Simulation summary

Within PBEsol on HSE06 geometries, a regular C-C bond with added H (charge -1; 0.5 Å into the 4H-SiC from the interface at the Si face (0001) of 4H-SiC; nearest its centre are C at 0.5 Å, H at 1.0 Å and C at 1.2 Å) in a stack of SiO2 on 4H-SiC(0001) and (000-1) (model 4) (remark: atoms' shifts narrowly missed their lab check; one small model of the interface; the named bond stays whole, and another breaks) is found to have an initial-state Si 2p BE with the defect minus that without it, for one atom 2.8 Å from the defect center of -0.63 eV, an initial-state C 1s BE with the defect minus that without it, for one atom 2.9 Å from the defect center of -0.42 eV, an initial-state Si 2p BE with the defect minus that without it, for one atom 2.9 Å from the defect center of -0.39 eV, an initial-state O 1s BE with the defect minus that without it, for one atom 3.0 Å from the defect center of -0.40 eV, an initial-state C 1s BE with the defect minus that without it, for one atom 3.2 Å from the defect center of -2.75 eV and an initial-state O 1s BE with the defect minus that without it, for one atom 3.2 Å from the defect center of -0.39 eV.